Calculated properties

We ran r²SCAN on an O atom (bonded to 3 Ga; to 3 Ga and 1 Zn without the defect; 2.61 Å from the defect) at an O vacancy holding two H (charge +2; as one H on metal and a hydroxyl; the missing O was bonded to 3 Ga; nearest metals Ga at 1.6 Å, Ga at 2.6 Å, Ga at 3.0 Å, Ga at 3.3 Å and Ga at 3.3 Å) in amorphous gallium zinc oxide with an atomic Ga:Zn ratio of 5:1 (remark: not checked against measurements; a learned potential made the glass; without the cell's charged background, about 0.2 eV higher per unit of positive charge; with the core hole its sign may differ) and found that its initial-state O 1s binding-energy shift (relative to its element's mean in the defect-free film) is 0.52 eV and its initial-state O 1s binding-energy shift (relative to the same atom without the defect) is 0.71 eV.

We ran r²SCAN on an O atom (bonded to 1 Ga and 3 Zn; 3.86 Å from the defect) at interstitial H (charge +1; as a hydroxyl; nearest metals Zn at 2.5 Å, Ga at 2.5 Å, Zn at 2.6 Å, Zn at 2.9 Å and Zn at 3.1 Å) in amorphous gallium zinc oxide with an atomic Ga:Zn ratio of 1:2 (remark: not checked against measurements; a learned potential made the glass; without the cell's charged background, about 0.2 eV higher per unit of positive charge; with the core hole its sign may differ) and found that its initial-state O 1s binding-energy shift (relative to its element's mean in the defect-free film) is 0.07 eV and its initial-state O 1s binding-energy shift (relative to the same atom without the defect) is 0.02 eV.

When an O atom (bonded to 1 In and 2 Ga; to 2 In and 2 Ga without the defect; 3.22 Å from the defect) at an O vacancy (charge +2; the missing O was bonded to 3 Ga; nearest metals Ga at 2.1 Å, Ga at 2.5 Å, Ga at 2.8 Å, Ga at 3.1 Å and Ga at 3.2 Å) in amorphous indium gallium oxide with an atomic In:Ga ratio of 1:5 is calculated with r²SCAN (remark: not checked against measurements; a learned potential made the glass; without the cell's charged background, about 0.2 eV higher per unit of positive charge; with the core hole its sign may differ), the initial-state O 1s binding-energy shift (relative to its element's mean in the defect-free film) is 0.20 eV and the initial-state O 1s binding-energy shift (relative to the same atom without the defect) is 0.03 eV.

When an O atom (neighbours Zn at 1.95 Å (which has 4 O), Zn at 2.00 Å (4 O), In at 2.10 Å (5 O), Zn at 2.45 Å (3 O); 3.34 Å from the defect) at an O vacancy (charge 0; the missing O was bonded to 1 In and 2 Zn; nearest metals Zn at 1.6 Å, Zn at 1.6 Å, In at 1.9 Å, Zn at 3.3 Å and Zn at 3.4 Å) in amorphous indium zinc oxide with an atomic In:Zn ratio of 1:2 is calculated with r²SCAN (remark: not checked against measurements; a learned potential made the glass; with the core hole its sign may differ), the initial-state O 1s binding-energy shift (relative to its element's mean in the defect-free film) is 0.26 eV and the initial-state O 1s binding-energy shift (relative to the same atom without the defect) is -0.09 eV.

When an O atom (bonded to 4 Zn; 3.49 Å from the defect) at interstitial H (charge +1; as a hydroxyl; nearest metals Ga at 2.5 Å, Zn at 2.6 Å, Zn at 2.9 Å, Zn at 2.9 Å and Zn at 3.0 Å) in amorphous gallium zinc oxide with an atomic Ga:Zn ratio of 1:5 is calculated with r²SCAN (remark: not checked against measurements; a learned potential made the glass; without the cell's charged background, about 0.2 eV higher per unit of positive charge; with the core hole its sign may differ), the initial-state O 1s binding-energy shift (relative to its element's mean in the defect-free film) is 0.33 eV and the initial-state O 1s binding-energy shift (relative to the same atom without the defect) is 0.03 eV.

We ran r²SCAN on an O atom (bonded to 2 Ga and 1 Zn; 3.80 Å from the defect) at an O vacancy (charge 0; the missing O was bonded to 2 Ga and 1 Zn; nearest metals Ga at 0.9 Å, Ga at 2.0 Å, Zn at 2.2 Å, Zn at 2.9 Å and Ga at 3.2 Å) in amorphous In-Ga-Zn oxide (In:Ga:Zn = 2:3:1) (remark: not checked against measurements; a learned potential made the glass; includes a lasting rearrangement of the glass; with the core hole its sign may differ) and found that its initial-state O 1s binding-energy shift (relative to its element's mean in the defect-free film) is -0.08 eV and its initial-state O 1s binding-energy shift (relative to the same atom without the defect) is 0.05 eV.

When an O atom (bonded to 3 In and 1 Zn; 2.99 Å from the defect) at an O vacancy holding one H (charge +1; as H on metal; the missing O was bonded to 3 In; nearest metals In at 2.0 Å, In at 2.3 Å, In at 2.4 Å, In at 3.1 Å and In at 3.2 Å) in amorphous indium zinc oxide with an atomic In:Zn ratio of 2:1 is calculated with r²SCAN (remark: not checked against measurements; a learned potential made the glass; the structure isn't a minimum in HSE06; without the cell's charged background, about 0.2 eV higher per unit of positive charge; with the core hole its sign may differ), the initial-state O 1s binding-energy shift (relative to its element's mean in the defect-free film) is 0.52 eV and the initial-state O 1s binding-energy shift (relative to the same atom without the defect) is 0.25 eV.

We ran r²SCAN on an O atom (bonded to 1 In, 1 Ga and 2 Zn; 2.96 Å from the defect) at interstitial H (charge +1; as a hydroxyl; nearest metals In at 2.4 Å, Zn at 2.5 Å, In at 2.6 Å, In at 2.7 Å and In at 3.0 Å) in a-In–Ga–Zn–O with cation ratio In:Ga:Zn = 5:1:6 (remark: not checked against measurements; a learned potential made the glass; without the cell's charged background, about 0.2 eV higher per unit of positive charge; with the core hole its sign may differ) and found that its initial-state O 1s binding-energy shift (relative to its element's mean in the defect-free film) is 0.74 eV and its initial-state O 1s binding-energy shift (relative to the same atom without the defect) is 0.04 eV.

When an O atom (bonded to 2 In and 2 Zn; 3.33 Å from the defect) at interstitial H (charge +1; as a hydroxyl; nearest metals In at 2.6 Å, In at 2.6 Å, In at 2.6 Å, In at 2.8 Å and Zn at 2.8 Å) in amorphous In-Zn oxide (In:Zn = 5:1) is calculated with r²SCAN (remark: not checked against measurements; a learned potential made the glass; includes a lasting rearrangement of the glass; without the cell's charged background, about 0.2 eV higher per unit of positive charge; with the core hole its sign may differ), the initial-state O 1s binding-energy shift (relative to its element's mean in the defect-free film) is -0.11 eV and the initial-state O 1s binding-energy shift (relative to the same atom without the defect) is -0.05 eV.

When an O atom (bonded to 2 Ga and 2 Zn; 3.86 Å from the defect) at an O vacancy holding two H (charge 0; as two H on metals; the missing O was bonded to 3 In and 1 Zn; nearest metals Zn at 2.3 Å, In at 2.3 Å, In at 2.4 Å, In at 2.5 Å and In at 3.0 Å) in amorphous In-Ga-Zn oxide (In:Ga:Zn = 1:3:6) is calculated with r²SCAN (remark: not checked against measurements; a learned potential made the glass; with the core hole its sign may differ), the initial-state O 1s binding-energy shift (relative to its element's mean in the defect-free film) is 0.83 eV and the initial-state O 1s binding-energy shift (relative to the same atom without the defect) is -0.01 eV.

When an O atom (neighbours Zn at 1.90 Å (which has 4 O), Zn at 1.91 Å (5 O), In at 2.01 Å (4 O); 1.8 Å from the defect) at an O vacancy with one H 4.0 Å away (charge -1; as H on metal; the missing O was bonded to 2 In and 2 Zn; the metals nearest to the vacant site are Ga at 1.6 Å, In at 1.6 Å, Zn at 2.1 Å, Ga at 3.2 Å and Zn at 3.4 Å) in a-In–Ga–Zn–O with cation ratio In:Ga:Zn = 3:1:1 is calculated with r²SCAN (remark: not checked against measurements; a learned potential made the glass; it may ionize in a larger cell; metals trap two of the electrons, and in HSE06 such forms are almost never as stable as charge +1; without the cell's charged background, about 0.2 eV higher per unit of positive charge; with the core hole its sign may differ), the initial-state O 1s binding-energy shift (relative to its element's mean in the defect-free film) is -1.30 eV and the initial-state O 1s binding-energy shift (relative to the same atom without the defect) is -1.36 eV.

We ran r²SCAN on an O atom (bonded to 2 Ga and 1 Zn; 3.07 Å from the defect) at an O vacancy (charge 0; the missing O was bonded to 2 Ga and 1 Zn; nearest metals Ga at 1.5 Å, Ga at 1.6 Å, Zn at 2.4 Å, Zn at 3.1 Å and Ga at 3.2 Å) in amorphous gallium zinc oxide with an atomic Ga:Zn ratio of 2:1 (remark: not checked against measurements; a learned potential made the glass; with the core hole its sign may differ) and found that its initial-state O 1s binding-energy shift (relative to its element's mean in the defect-free film) is -0.21 eV and its initial-state O 1s binding-energy shift (relative to the same atom without the defect) is -0.32 eV.

We ran r²SCAN on an O atom (bonded to 2 In, 1 Ga and 1 Zn; 3.53 Å from the defect) at interstitial H (charge +1; as a hydroxyl; nearest metals In at 2.5 Å, Ga at 2.5 Å, Zn at 2.9 Å, In at 2.9 Å and In at 3.1 Å) in a-In–Ga–Zn–O with cation ratio In:Ga:Zn = 5:1:3 (remark: not checked against measurements; a learned potential made the glass; includes a lasting rearrangement of the glass; without the cell's charged background, about 0.2 eV higher per unit of positive charge; with the core hole its sign may differ) and found that its initial-state O 1s binding-energy shift (relative to its element's mean in the defect-free film) is 0.85 eV and its initial-state O 1s binding-energy shift (relative to the same atom without the defect) is -0.13 eV.

We ran r²SCAN on an O atom (of a hydroxyl; neighbours Ga at 1.92 Å (which has 4 O), Zn at 2.11 Å (5 O), Zn at 2.19 Å (4 O); H at 0.987 Å; 0.99 Å from the defect) at interstitial H (charge -1; as a hydroxyl; nearest metals Ga at 2.5 Å, Zn at 2.6 Å, Zn at 2.6 Å, Zn at 2.9 Å and Ga at 2.9 Å) in a-In–Ga–Zn–O with cation ratio In:Ga:Zn = 1:1:4 (remark: not checked against measurements; a learned potential made the glass; it may ionize in a larger cell; metals trap two of the electrons, and in HSE06 such forms are almost never as stable as charge +1; without the cell's charged background, about 0.2 eV higher per unit of positive charge; with the core hole its sign may differ) and found that its initial-state O 1s binding-energy shift (relative to its element's mean in the defect-free film) is 1.06 eV and its initial-state O 1s binding-energy shift (relative to the same atom without the defect) is 0.59 eV.

We ran r²SCAN on an O atom (bonded to 2 In and 1 Ga; 3.89 Å from the defect) at an O vacancy (charge +2; the missing O was bonded to 2 In and 2 Ga; nearest metals Ga at 2.3 Å, In at 2.3 Å, Ga at 2.4 Å, In at 2.6 Å and Ga at 3.4 Å) in amorphous indium gallium oxide with an atomic In:Ga ratio of 3:1 (remark: not checked against measurements; a learned potential made the glass; includes a lasting rearrangement of the glass; without the cell's charged background, about 0.2 eV higher per unit of positive charge; with the core hole its sign may differ) and found that its initial-state O 1s binding-energy shift (relative to its element's mean in the defect-free film) is 0.11 eV and its initial-state O 1s binding-energy shift (relative to the same atom without the defect) is 0.18 eV.

We ran r²SCAN on an O atom (bonded to 2 Ga and 1 Zn; to 2 Ga and 2 Zn without the defect; 3.95 Å from the defect) at interstitial H (charge -1; as a hydroxyl; nearest metals Ga at 2.5 Å, Ga at 2.5 Å, In at 2.6 Å, In at 2.7 Å and In at 2.8 Å) in amorphous In-Ga-Zn oxide (In:Ga:Zn = 4:1:1) (remark: not checked against measurements; a learned potential made the glass; the structure isn't a minimum in HSE06; metals trap two of the electrons, and in HSE06 such forms are almost never as stable as charge +1; without the cell's charged background, about 0.2 eV higher per unit of positive charge; with the core hole its sign may differ) and found that its initial-state O 1s binding-energy shift (relative to its element's mean in the defect-free film) is 0.14 eV and its initial-state O 1s binding-energy shift (relative to the same atom without the defect) is 0.27 eV.

We ran r²SCAN on an O atom (bonded to 3 In and 1 Ga; 3.21 Å from the defect) at an O vacancy (charge +2; the missing O was bonded to 2 In and 1 Ga; nearest metals In at 2.0 Å, Ga at 2.1 Å, Ga at 2.5 Å, In at 2.7 Å and Ga at 3.3 Å) in amorphous InGaZnO4 generated with a cooling rate of 3 K/ps (remark: not checked against measurements; a learned potential made the glass; without the cell's charged background, about 0.2 eV higher per unit of positive charge; with the core hole its sign may differ) and found that its initial-state O 1s binding-energy shift (relative to its element's mean in the defect-free film) is 0.13 eV and its initial-state O 1s binding-energy shift (relative to the same atom without the defect) is -0.08 eV.

We ran r²SCAN on an O atom (bonded to 3 Ga; 2.83 Å from the defect) at an O vacancy holding one H (charge -1; as H on metal; the missing O was bonded to 3 Ga; nearest metals Ga at 2.0 Å, Ga at 2.0 Å, Ga at 2.6 Å, Ga at 2.7 Å and Ga at 3.0 Å) in amorphous Ga2O3 (remark: not checked against measurements; a learned potential made the glass; metals trap two of the electrons; without the cell's charged background, about 0.2 eV higher per unit of positive charge; with the core hole its sign may differ) and found that its initial-state O 1s binding-energy shift (relative to its element's mean in the defect-free film) is 0.14 eV and its initial-state O 1s binding-energy shift (relative to the same atom without the defect) is -0.12 eV.

When an O atom (bonded to 3 In and 1 Ga; 3.39 Å from the defect) at an O vacancy holding one H (charge -1; as H on metal; the missing O was bonded to 4 In; nearest metals In at 2.0 Å, In at 2.0 Å, In at 2.5 Å, In at 2.5 Å and Zn at 3.4 Å) in a-In–Ga–Zn–O with cation ratio In:Ga:Zn = 10:1:1 is calculated with r²SCAN (remark: not checked against measurements; a learned potential made the glass; it may ionize in a larger cell; metals trap two of the electrons, and in HSE06 such forms are almost never as stable as charge +1; without the cell's charged background, about 0.2 eV higher per unit of positive charge; with the core hole its sign may differ), the initial-state O 1s binding-energy shift (relative to its element's mean in the defect-free film) is -0.24 eV and the initial-state O 1s binding-energy shift (relative to the same atom without the defect) is -0.02 eV.

When an O atom (bonded to 2 In and 1 Ga; 3.15 Å from the defect) at interstitial H (charge -1; as a hydroxyl; nearest metals Ga at 2.4 Å, Zn at 2.4 Å, In at 2.7 Å, Ga at 3.0 Å and Ga at 3.0 Å) in amorphous In-Ga-Zn oxide (In:Ga:Zn = 1:3:2) is calculated with r²SCAN (remark: not checked against measurements; a learned potential made the glass; metals trap two of the electrons, and in HSE06 such forms are almost never as stable as charge +1; without the cell's charged background, about 0.2 eV higher per unit of positive charge; with the core hole its sign may differ), the initial-state O 1s binding-energy shift (relative to its element's mean in the defect-free film) is -0.54 eV and the initial-state O 1s binding-energy shift (relative to the same atom without the defect) is -0.08 eV.

When an O atom (bonded to 4 In; 2.73 Å from the defect) at an O vacancy holding two H (charge +2; as one H on metal and a hydroxyl; the missing O was bonded to 4 In; nearest metals In at 2.1 Å, In at 2.2 Å, In at 2.5 Å, In at 2.6 Å and Ga at 3.6 Å) in amorphous indium gallium oxide with an atomic In:Ga ratio of 2:1 is calculated with r²SCAN (remark: not checked against measurements; a learned potential made the glass; without the cell's charged background, about 0.2 eV higher per unit of positive charge; with the core hole its sign may differ), the initial-state O 1s binding-energy shift (relative to its element's mean in the defect-free film) is 0.39 eV and the initial-state O 1s binding-energy shift (relative to the same atom without the defect) is -0.02 eV.

When an O atom (bonded to 1 In and 2 Zn; 2.98 Å from the defect) at an O vacancy holding one H (charge -1; as H on metal; the missing O was bonded to 1 In and 3 Zn; nearest metals Zn at 2.0 Å, Zn at 2.2 Å, In at 2.2 Å, Zn at 2.4 Å and Zn at 3.2 Å) in a-In–Ga–Zn–O with cation ratio In:Ga:Zn = 2:1:3 is calculated with r²SCAN (remark: not checked against measurements; a learned potential made the glass; it may ionize in a larger cell; metals trap two of the electrons, and in HSE06 such forms are almost never as stable as charge +1; without the cell's charged background, about 0.2 eV higher per unit of positive charge; with the core hole its sign may differ), the initial-state O 1s binding-energy shift (relative to its element's mean in the defect-free film) is 0.01 eV and the initial-state O 1s binding-energy shift (relative to the same atom without the defect) is 0.25 eV.

When an O atom (bonded to 3 In; 2.79 Å from the defect) at an O vacancy holding two H (charge 0; as two H on metals; the missing O was bonded to 4 In; nearest metals In at 2.1 Å, In at 2.2 Å, In at 2.4 Å, In at 2.9 Å and In at 3.9 Å) in non-crystalline In2O3 is calculated with r²SCAN (remark: not checked against measurements; a learned potential made the glass; with the core hole its sign may differ), the initial-state O 1s binding-energy shift (relative to its element's mean in the defect-free film) is -0.19 eV and the initial-state O 1s binding-energy shift (relative to the same atom without the defect) is 0.30 eV.

When an O atom (of a hydroxyl; neighbours Ga at 1.92 Å (which has 4 O), In at 2.15 Å (6 O); H at 0.989 Å; 0.99 Å from the defect) at an O vacancy holding two H (charge +2; as one H on metal and a hydroxyl; the missing O was bonded to 1 In, 1 Ga and 1 Zn; nearest metals Ga at 1.7 Å, In at 2.3 Å, Zn at 2.4 Å, In at 3.3 Å and Zn at 3.4 Å) in a-In–Ga–Zn–O with cation ratio In:Ga:Zn = 2:1:2 is calculated with r²SCAN (remark: not checked against measurements; a learned potential made the glass; without the cell's charged background, about 0.2 eV higher per unit of positive charge; with the core hole its sign may differ), the initial-state O 1s binding-energy shift (relative to its element's mean in the defect-free film) is 0.91 eV and the initial-state O 1s binding-energy shift (relative to the same atom without the defect) is 1.16 eV.

We ran r²SCAN on an O atom (bonded to 4 Zn; to 5 Zn without the defect; 3.78 Å from the defect) at interstitial H (charge -1; as a hydroxyl; nearest metals Zn at 2.4 Å, Zn at 2.4 Å, Zn at 2.4 Å, Zn at 2.6 Å and Zn at 2.7 Å) in amorphous indium zinc oxide with an atomic In:Zn ratio of 1:5 (remark: not checked against measurements; a learned potential made the glass; metals trap two of the electrons, and in HSE06 such forms are almost never as stable as charge +1; includes a lasting rearrangement of the glass; without the cell's charged background, about 0.2 eV higher per unit of positive charge; with the core hole its sign may differ) and found that its initial-state O 1s binding-energy shift (relative to its element's mean in the defect-free film) is -0.50 eV and its initial-state O 1s binding-energy shift (relative to the same atom without the defect) is -0.49 eV.

We ran r²SCAN on an O atom (bonded to 2 Ga and 1 Zn; 2.90 Å from the defect) at an O vacancy holding two H (charge 0; as two H on metals; the missing O was bonded to 1 In, 1 Ga and 1 Zn; nearest metals Ga at 1.7 Å, Zn at 2.1 Å, In at 2.3 Å, Ga at 3.3 Å and Ga at 3.7 Å) in a-In–Ga–Zn–O with cation ratio In:Ga:Zn = 1:4:1 (remark: not checked against measurements; a learned potential made the glass; with the core hole its sign may differ) and found that its initial-state O 1s binding-energy shift (relative to its element's mean in the defect-free film) is -0.17 eV and its initial-state O 1s binding-energy shift (relative to the same atom without the defect) is 0.13 eV.

When an O atom (neighbours Ga at 1.81 Å (which has 4 O), Zn at 1.92 Å (4 O), Ga at 1.95 Å (5 O)) in amorphous gallium zinc oxide with an atomic Ga:Zn ratio of 1:1 (non-defective cell, melt-quench realization 4) is calculated with r²SCAN (remark: not checked against measurements; a learned potential made the glass), the initial-state O 1s binding-energy shift (relative to its element's mean in the defect-free film) is -0.10 eV.

When an O atom (bonded to 1 In, 1 Ga and 1 Zn; 3.07 Å from the defect) at an O vacancy (charge +2; the missing O was bonded to 4 In; nearest metals In at 2.2 Å, In at 2.4 Å, In at 2.5 Å, In at 2.5 Å and In at 3.0 Å) in a-In–Ga–Zn–O with cation ratio In:Ga:Zn = 3:2:1 is calculated with r²SCAN (remark: not checked against measurements; a learned potential made the glass; without the cell's charged background, about 0.2 eV higher per unit of positive charge; with the core hole its sign may differ), the initial-state O 1s binding-energy shift (relative to its element's mean in the defect-free film) is -0.30 eV and the initial-state O 1s binding-energy shift (relative to the same atom without the defect) is 0.37 eV.

When an O atom (bonded to 1 In and 2 Ga; 2.72 Å from the defect) at an O vacancy holding one H (charge +1; as H on metal; the missing O was bonded to 2 In, 1 Ga and 1 Zn; nearest metals Zn at 2.0 Å, In at 2.2 Å, In at 2.3 Å, Ga at 2.5 Å and In at 3.3 Å) in a-In–Ga–Zn–O with cation ratio In:Ga:Zn = 1:2:1 is calculated with r²SCAN (remark: not checked against measurements; a learned potential made the glass; without the cell's charged background, about 0.2 eV higher per unit of positive charge; with the core hole its sign may differ), the initial-state O 1s binding-energy shift (relative to its element's mean in the defect-free film) is 0.44 eV and the initial-state O 1s binding-energy shift (relative to the same atom without the defect) is 0.36 eV.

We ran r²SCAN on an O atom (bonded to 1 In and 2 Ga; 3.12 Å from the defect) at interstitial H (charge -1; as H on metal; nearest metals Ga at 1.6 Å, In at 2.1 Å, Ga at 2.8 Å, Ga at 2.8 Å and Ga at 2.8 Å) in amorphous indium gallium oxide with an atomic In:Ga ratio of 1:2 (remark: not checked against measurements; a learned potential made the glass; usually not the lowest form at this charge; without the cell's charged background, about 0.2 eV higher per unit of positive charge; with the core hole its sign may differ) and found that its initial-state O 1s binding-energy shift (relative to its element's mean in the defect-free film) is -0.46 eV and its initial-state O 1s binding-energy shift (relative to the same atom without the defect) is 0.04 eV.

When an O atom (bonded to 1 In and 2 Ga; 3.58 Å from the defect) at an O vacancy with one H 2.1 Å away (charge -1; as H on metal; the missing O was bonded to 2 In and 1 Ga; the metals nearest to the vacant site are Ga at 1.6 Å, In at 2.0 Å, In at 2.2 Å, In at 3.7 Å and Ga at 3.7 Å) in amorphous indium gallium oxide with an atomic In:Ga ratio of 1:1 is calculated with r²SCAN (remark: not checked against measurements; a learned potential made the glass; it may ionize in a larger cell; metals trap two of the electrons, and in HSE06 such forms are almost never as stable as charge +1; without the cell's charged background, about 0.2 eV higher per unit of positive charge; with the core hole its sign may differ), the initial-state O 1s binding-energy shift (relative to its element's mean in the defect-free film) is -0.08 eV and the initial-state O 1s binding-energy shift (relative to the same atom without the defect) is -0.04 eV.

When an O atom (bonded to 2 In, 1 Ga and 1 Zn; 2.99 Å from the defect) at an O vacancy with one H 3.1 Å away (charge -1; as H on metal; the missing O was bonded to 1 In, 1 Ga and 2 Zn; the metals nearest to the vacant site are In at 1.7 Å, In at 2.1 Å, Zn at 2.2 Å, Ga at 2.7 Å and Zn at 3.2 Å) in amorphous In-Ga-Zn oxide (In:Ga:Zn = 1:1:2) is calculated with r²SCAN (remark: not checked against measurements; a learned potential made the glass; metals trap two of the electrons, and in HSE06 such forms are almost never as stable as charge +1; includes a lasting rearrangement of the glass; without the cell's charged background, about 0.2 eV higher per unit of positive charge; with the core hole its sign may differ), the initial-state O 1s binding-energy shift (relative to its element's mean in the defect-free film) is 0.07 eV and the initial-state O 1s binding-energy shift (relative to the same atom without the defect) is 0.29 eV.